Calculated properties

LaYI5 (P2_1/m) | r²SCAN+rVV10 | largest spin moment within a sphere 0.20 μB
LiPbNp2O8 (C2/m) | r2SCAN | nearest neighbours (Np–O) 1.88 Å | nearest neighbours (Li–O) 2.25 Å | nearest neighbours (Pb–O) 2.45 Å
alpha-KAl(NH2)4 | r2SCAN | electron density of states mass 0.49 m_e | effective density of conduction states at 300 K 8.7e+18 per cm³ | distance to the next conduction band 1.34 eV | hole mass 3.8 m_e | hole density of states mass 3.7 m_e | effective density of valence states at 300 K 1.8e+20 per cm³
Sr3Mg4Sn4 (Immm) | r2SCAN | volume 28 Å³ per atom
CrNb3Te6 (P6_322) | r²SCAN+rVV10 | volume 25 Å³ per atom
Cs2Ac2ZrSe6 (C2/m) | r²SCAN+rVV10 | electrons per atom (filled shells, Cs 5p) 6.0 | band centre from the valence band top (filled shells, Cs 5p) -7.90 eV | electrons per atom (filled shells, Ac 6d) 1.8 | electrons per atom (filled shells, Ac 5f) 0.5 | band centre from the valence band top (filled shells, Ac 5f) -2.18 eV | electrons per atom (filled shells, Zr 4d) 2.5
Sc3PS2 (Immm) | r2SCAN | absorption of a small sphere in water (400 to 700 nm) 18 μm²/μm³ | absorption of a small sphere in water (700 to 1350 nm) 23 μm²/μm³
C16H12BrClO2S (P-1) | r²SCAN+rVV10 | distance to the next valence band 0.00 eV
NiSbAsO6 (P-31c) | r²SCAN+U | electron effective mass 0.32 electron masses
Cs2PaCl6 (P-3m1) | r²SCAN+rVV10 | formation energy -2.4 eV per atom
Gd5Pb3 (P6_3/mcm) | r2SCAN | electrons per atom (filled shells, Gd 5d) 2.0 | band centre from the Fermi level (filled shells, Gd 5d) -1.50 eV | electrons per atom (filled shells, Gd 4f) 7.0 | band centre from the Fermi level (filled shells, Gd 4f) -5.67 eV | electrons per atom (filled shells, Pb 6s) 1.4 | band centre from the Fermi level (filled shells, Pb 6s) -8.55 eV
HfIrAl5 (P4/mmm) | r2SCAN | states at the Fermi level 0.32 per eV per atom